compound & symmetry & method & result \\
\hline
triclinic C$_{22}$H$_{30}$NiS$_{4}$ & #2 & r2SCAN+rVV10 & number of electrons in occupied 3d states per Ni atom 8.8; mean energy of the filled nickel 3d states measured from the valence band edge -1.59 eV; number of electrons in occupied 2p states per C atom 3.2; number of electrons in occupied 1s states per H atom 0.7; mean energy of the filled hydrogen 1s states measured from the valence band edge -6.35 eV; number of electrons in occupied 3p states per S atom 4.3 \\
monoclinic Sc$_{6}$RuZn$_{3}$ & #11 & r2SCAN & Sc–Ru nearest-neighbor distance 2.63 Å; Sc–Zn nearest-neighbor distance 2.74 Å \\
Y6SiAs2Te3 & C2/m & r2SCAN+rVV10 & elastic constant C$_{44}$ 74.3 GPa; elastic constant C$_{55}$ 40.9 GPa; elastic constant C$_{66}$ 35.6 GPa; elastic constant C$_{15}$ 18.5 GPa; elastic constant C$_{25}$ -9.9 GPa; elastic constant C$_{35}$ -7.0 GPa \\
monoclinic MnN$_{2}$F$_{2}$ & #12 & r2SCAN+rVV10 & m$_{e}$* 2.90 m0 \\
tetragonal Y$_{2}$MnPdC & #123 & r2SCAN & Mn–C nearest-neighbor distance 1.93 Å; Y–C nearest-neighbor distance 2.46 Å; Y–Pd nearest-neighbor distance 3.13 Å \\
orthorhombic CsZnUS$_{3}$ & #63 & r2SCAN+rVV10 & average volume per atom 28.1 Å^3/atom \\
orthorhombic LiBaLaS$_{3}$ & #62 & r2SCAN+rVV10 & principal component of the electric field gradient at the lithium site 0.109 ×10²¹ V/m²; (V$_{xx}$ − V$_{yy}$)/V$_{zz}$ at the Li site 0.32; absolute value of eQV_zz/h at the lithium nucleus 0.106 MHz; maximum lithium nuclear quadrupole resonance (NQR) frequency 0.054 MHz; principal component of the electric field gradient at the barium site 2.64 ×10²¹ V/m²; (V$_{xx}$ − V$_{yy}$)/V$_{zz}$ at the Ba site 0.00 \\
monoclinic Hg$_{4}$NiF$_{10}$ & #12 & r2SCAN+U & mean Bader atomic volume of mercury 17.2 Å^3; mean Bader atomic volume of nickel 9.6 Å^3; mean Bader atomic volume of fluorine 12.5 Å^3 \\
monoclinic Ca$_{2}$MnAlO$_{6}$ & #14 & r2SCAN+U & log-log slope of magnetic moment versus volume 0.13; bulk modulus B 187 GPa \\
monoclinic ScHf$_{3}$Zr$_{2}$N$_{6}$ & #12 & r2SCAN & interband imaginary permittivity ε″ at 3 eV 1.1; interband imaginary permittivity ε″ at 5 eV 3.7 \\
monoclinic Rb$_{6}$ZnFeO$_{5}$ & #8 & r2SCAN+U & mean Bader atomic volume of rubidium 27.1 Å^3; mean Bader atomic volume of zinc 16.4 Å^3; mean Bader atomic volume of iron 18.3 Å^3; mean Bader atomic volume of oxygen 19.1 Å^3 \\
tetragonal Ba$_{3}$In$_{2}$O$_{5}$Te & #123 & r2SCAN & elastic constant C$_{11}$ 147 GPa; elastic constant C$_{12}$ 86.1 GPa; elastic constant C$_{13}$ 45.6 GPa; elastic constant C$_{33}$ 87.0 GPa; elastic constant C$_{44}$ 38.8 GPa; elastic constant C$_{66}$ 64.0 GPa \\
monoclinic CaCo$_{2}$Cl$_{6}$ & #12 & r2SCAN+U+rVV10 & m$_{e}$* along b 6.7 m0 \\
monoclinic Y$_{4}$AsTeSe$_{2}$ & #10 & r2SCAN+rVV10 & elastic shear modulus 45.0 GPa; Young modulus 113 GPa; Poisson's ratio ν 0.26; density 5.89 g/cm3; bulk modulus B 78.3 GPa; A$_{U}$ 1.5 \\
trigonal KMgIrH$_{6}$ & #149 & r2SCAN & B/G 2.07; speed of longitudinal sound waves 3.85 km s⁻¹; sound velocity v$_{T}$ (shear mode) 2.09 km s⁻¹; Debye sound velocity v$_{D}$ 2.33 km s⁻¹; Debye characteristic temperature 298 K; minimum lattice thermal conductivity 0.82 W m⁻¹ K⁻¹ \\
Na3BrCl2 & P-3m1 & r2SCAN & Bader partial charge averaged over Na sites 0.88 e; Bader partial charge averaged over Br sites -0.87 e; Bader partial charge averaged over Cl sites -0.89 e \\